Calculated properties

Compound  Symmetry  System  lab value  Theory  Remark  Formation energy [eV/atom]
rhombohedral platinum selenide PtSe2  R-3m  -  -  optB88-vdW  doubtful: it includes the strain energy of another functional's geometry  -0.34
Ti3Ni13  P-6m2  -  -  BEEF-vdW  doubtful: it includes the strain energy of another functional's geometry  -0.30
monoclinic ThPo2Br2  C2/m  -  -  HSE06 hybrid DFT  doubtful: it includes the strain energy of another functional's geometry  -1.34
monoclinic Co5Pd2 intermetallic  C2/m  -  -  HSE06 hybrid DFT  doubtful: it includes the strain energy of another functional's geometry  -0.16
ZrNb2Pt  Ama2  -  -  HSE06 hybrid DFT  doubtful: it includes the strain energy of another functional's geometry  -0.56
trigonal AuInBi intermetallic  P3m1  -  -  BEEF-vdW  doubtful: it includes the strain energy of another functional's geometry  -0.03
tetragonal barium gold silicide BaAu3Si  P4/nmm  -  -  AM05  doubtful: it includes the strain energy of another functional's geometry  -0.56
In2Ga4Te3Se3  Cm  sheet, 1 layer  -  rev-vdW-DF2  -  -0.33
Zr4Ti3SnO16  Pmm2  -  -  DFT (PBEsol)  -  -3.06
triclinic Cd5HgS2Se4  P1  -  -  r2SCAN meta-GGA  -  -0.67
orthorhombic Bi2OSF2  Pmc2_1  -  -  HSE06 hybrid DFT  doubtful: it includes the strain energy of another functional's geometry  -1.47
V2CrMn  Fm-3m  -  -  vdW-DF2  doubtful: it includes the strain energy of another functional's geometry  -0.17
rhombohedral SbAsP6  R3  -  -  DFT (PBEsol)  -  0.08
monoclinic K2TeS3  P2_1/c  -  -  GAM  -  -0.73
tetragonal calcium titanium sulfide CaTiS3  I4/mcm  -  -  DFT (PBEsol)  -  -1.59
half-Heusler ErNiSb  -  -  -  DFT (PBEsol)  -  -0.85
tetragonal MgIn2Ga intermetallic  I-4m2  -  -  optB88-vdW  doubtful: it includes the strain energy of another functional's geometry  -0.02
Zr3Al2O  P4132  -  -  HSE06 hybrid DFT  -  -1.29
orthorhombic manganese iron cobalt arsenide MnFeCo2As2  Pmc2_1  -  -  DFT (PBEsol)  -  -0.26
tetragonal lanthanum copper phosphide LaCu2P2  P4/nmm  -  -  r²SCAN+SOC  doubtful: it includes the strain energy of another functional's geometry  -0.81
monoclinic tin titanium niobium sulfide SnTiNb2S8  Cm  -  -  r2SCAN meta-GGA  doubtful: it includes the strain energy of another functional's geometry  -1.08
monoclinic lanthanum scandium lutetium sulfide LaSc3Lu4S12  Pm  -  -  DFT (PBEsol)  -  -1.97
In2Al2Ga2Te5Se  Cm  -  -  r²SCAN+D3(BJ)  -  -0.47
tetragonal AuAl intermetallic  P4/nmm  -  AuAl (phase not stated): formation enthalpy -77.4 kJ/mol (assumed ordered)  DFT (PBEsol)  -  -0.41
monoclinic Y2Pd2Cu3 intermetallic  C2/m  -  -  r2SCAN meta-GGA  -  -0.52
orthorhombic BiPO4  Cmcm  -  BiPO4 (monoclinic, P21/c): formation enthalpy -1173 kJ/mol, or -2.026 eV/atom  PBEsol+D3(BJ)  doubtful: it includes the strain energy of another functional's geometry  -2.07
monoclinic K2PbSnGeSe4  Cm  -  -  MACE-MPA-0 (machine-learned potential)  -  -0.70
orthorhombic ScPtIn2 intermetallic  Cmcm  -  -  r2SCAN meta-GGA  -  -0.77
tetragonal strontium gold arsenide SrAuAs  I4_1md  -  -  MACE-MPA-0 (machine-learned potential)  -  -0.89
monoclinic Mg3ZnS3Te  Pm  -  -  PET-MAD-S 1.6 (machine-learned potential)  -  -1.36
orthorhombic Sr4SeTe3  Cmmm  -  -  DFT (PBEsol)  -  -1.80
triclinic rubidium potassium silver chloride RbKAg2Cl6  P-1  -  -  SCAN  doubtful: it includes the strain energy of another functional's geometry  -1.23